crystal	space group	system	theory	remark	result
V2MnBaK2O8	P-3m1, #164	Ba_K^{0} center, 28 atoms/cell	r2SCAN	-	total spin moment m_s of the cell 11 μ_B; highest spin moment of any atom 4.285 μ_B
Mo2TaTi2(0001) slab	R-3m, #166	t_film = 9.2 Å	r2SCAN	-	work function φ 3.61 eV
Pt3S2Se2Te2(010) slab	Cm, #8	t_film = 5.8 Å	r2SCAN	doubtful: it includes the strain energy of another functional's geometry	surface energy 0.86 J/m²
LiC2O2	C2/m, #12	Si_C center (site 2 of 2), sublattice concentration 1/20	PBEsol	-	substitutional energy -0.15 eV
Zr8In2C3N3	P-3m1	Pb substituting for Zr (next to 6 C), 1 in 24	r2SCAN+SOC	-	density of states within about 0.4 eV of the Fermi energy 0.306 states/eV per atom
Zn2KBO3Br2	R32, #155	Sb_Zn center, sublattice concentration 1/14	PET-OMat-S (machine-learned potential)	-	substitutional energy 2.26 eV
Zn3ScMg(001) slab	Cmcm, #63	t_film = 6.5 Å	PBEsol	-	surface energy 1.39 J/m²
Rh8IrRuV2	C2/m, #12	-	WC	-	density of states within about 0.4 eV of the Fermi energy 0.946 states/eV per atom